Crystal, Symmetry, Method, Result
TaPd2Pt, P4/mmm, LDA, lowest optical phonon at the zone centre (negative if imaginary) 111.9 cm⁻¹
TaMo2, Cmme, r2SCAN, volume 16 Å³/atom
InGeSbI6, P312, r2SCAN, lowest optical phonon at the zone centre (negative if imaginary) 12.53 cm⁻¹; mean electronic relative permittivity 6.771; long-wavelength refractive index (mean over directions) 2.602
AgGa3As2Te2, P-4m2, BLYP, volume 29 Å³/atom